{"formula": "ordered Ga0.2Al0.8P", "sg": "R3m", "xc": "HSE06+BSE", "remark": "doubtful: the k-mesh, or the interpolation on it, may be too coarse", "binding energy of the lowest Q = 0 exciton [eV]": 0.255, "optical gap (lowest bright exciton) [eV]": 2.705}
{"formula": "HfW2O8", "sg": "P-3m1", "case": "+1.6% biaxial strain in the (0001) plane, other dimensions held", "xc": "HSE06+BSE", "binding energy of the lowest Q = 0 exciton [eV]": 1.448, "optical gap (lowest bright exciton) [eV]": 4.006, "index of refraction at 589 nm (excitons included)": 1.968}
{"formula": "Ba2O6SeSr", "sg": "Fm-3m", "xc": "G0W0+BSE", "binding energy of the lowest Q = 0 exciton [eV]": 1.066, "index of refraction at 589 nm (excitons included)": 1.954}
{"formula": "GaNbO4", "sg": "P2/c", "xc": "HSE06+BSE", "binding energy of the lowest Q = 0 exciton [eV]": 0.478, "index of refraction at 589 nm (excitons included)": 2.367}